crystal; space group; system; method; remark; result; observed
CsCl-type RhZn; -; -; PET-OMAD-S (machine-learned potential); -; ΔH_f -0.38 eV per atom; -
TaMo6; R-3m; (0001) surface, 12.7 Å film; vdW-DF2; -; density of states N(E) averaged over approximately E_F ± 0.2 eV 0.957 states/eV per atom; -
Cs2TiF4Cl2; C2/m, no. 12; -; HSE; -; computed E_g 4.97 eV; -
SrAsH; R3m, no. 160; neutral H vacancy, 48-atom host supercell, chemical potentials taken from the elemental phases; HSE; doubtful: it includes the strain energy of another functional's geometry; defect formation enthalpy ΔH_f 0.97 eV; -
potassium indium bromide (K3InBr4); I4/mmm, no. 139; neutral Br vacancy (next to 1 In and 5 K), 32-atom host supercell; DD-PBE0; doubtful; computed largest energy gap near the Fermi level 2.022 eV; -
Cd5ZnS2Se4; P31m, no. 157; -; Stillinger-Weber (force field); -; V/N 25.9 Å³ per atom; -
SrMg4Ga2; Cmmm; (100) surface, 9.0 Å film; HISS; -; computed E_g 0.00 eV; -
intermetallic TaIrZn2; F-43m, no. 216; -; r²SCAN; -; V/N 14.8 Å³ per atom; -
barium nickel palladium phosphide (Ba2NiPd3P8); P-4m2, no. 115; -; GGA-PBEsol; -; "polycrystalline longitudinal sound velocity 5.194 km s⁻¹; polycrystalline shear wave velocity 2.508 km s⁻¹; Debye characteristic temperature from elastic data 315.4 K"; -
tetragonal Pt3Al; P4/mbm, no. 127; Na-on-Pt substitution (site 3 of 3), site fraction 1/24; r²SCAN; doubtful: a label or description may not fit the structure that was computed; avg. dopant–NN distance (12 neighbors) 2.823 angstrom; -
W2Mo2P5As3; Cm, no. 8; -; r2SCAN+SOC; -; density of states N(E) averaged over approximately E_F ± 0.4 eV 0.196 states/eV per atom; -
Hf5TiC2N4; P-3m1; neutral Hf vacancy (site 3 of 3), 36-atom cell, from the pure elements; HSE; doubtful: it includes the strain energy of another functional's geometry; defect formation enthalpy ΔH_f 1.88 eV; -
CoNiCu3; R3m; (11-20) surface, 6.2 Å film; AM05; -; "density of states N(E) averaged over approximately E_F ± 0.2 eV 0.933 states/eV per atom; spin polarization near the Fermi level -52.67 %; highest spin moment of any atom 1.859 μ_B"; -
scandium indium aluminum nitride (Sc3In2Al2N7); R-3m, no. 166; Zn-on-In substitution, 16.7% Zn substitution; r²SCAN; -; "lattice constant a 3.119 angstrom; lattice parameter c 53.74 angstrom; avg. dopant–NN distance (6 neighbors) 2.274 angstrom; lattice volume change on a per-atom basis -0.973 %"; -
intermetallic Ag4Al; C2/m, no. 12; Au-on-Ag substitution, site fraction 1/24; mBEEF; -; density of states N(E) averaged over approximately E_F ± 0.4 eV 0.268 states/eV per atom; -
zinc-blende CdS; F-43m; Hf substituting for Cd, 1 in 16; GGA-PBEsol; doubtful: the moment doesn't fit the electron count, so bands are partly filled on this k-mesh; "computed largest energy gap near the Fermi level 1.143 eV; computed energy separation between the highest filled and lowest empty states 0.000 eV"; undoped CdS (sphalerite, F-43m): band gap = 2.42 eV (298 K)